Calculated properties

the Bethe-Salpeter equation (on r2SCAN's bands, from G0W0's gap) predicts that K3Si3B2O10Cl in P1, no. 1 (gap: G0W0) has a calculated excitation energy of the lowest bright exciton (using the G0W0 quasiparticle gap) of 7.68 eV.
the Bethe-Salpeter equation (on r2SCAN's bands, from G0W0's gap) predicts that KP2N3F2 in P31m, no. 157 (gap: G0W0) has a calculated excitation energy of the lowest bright exciton (using the G0W0 quasiparticle gap) of 7.35 eV.
the Bethe-Salpeter equation (on r2SCAN's bands, from G0W0's gap) predicts that Be(OH)F in Pna2_1, no. 33 (gap: G0W0) has a calculated excitation energy of the lowest bright exciton (using the G0W0 quasiparticle gap) of 9.90 eV.
the Bethe-Salpeter equation (on r2SCAN's bands, from G0W0's gap) gives cubic arsenic trioxide (gap: G0W0) a calculated excitation energy of the lowest bright exciton (using the G0W0 quasiparticle gap) of 5.52 eV.
the Bethe-Salpeter equation (on r2SCAN's bands, from G0W0's gap) predicts that CsLiBe2Cl6 in P1, no. 1 (gap: G0W0) has a calculated excitation energy of the lowest bright exciton (using the G0W0 quasiparticle gap) of 8.50 eV.
the Bethe-Salpeter equation (on r2SCAN's bands, from G0W0's gap) gives As4O7 in R-3m, no. 166 (gap: G0W0) a calculated excitation energy of the lowest bright exciton (using the G0W0 quasiparticle gap) of 4.98 eV.
the Bethe-Salpeter equation (on r2SCAN's bands, from G0W0's gap) gives layered alpha-lithium aluminate (gap: G0W0) a calculated excitation energy of the lowest bright exciton (using the G0W0 quasiparticle gap) of 9.43 eV.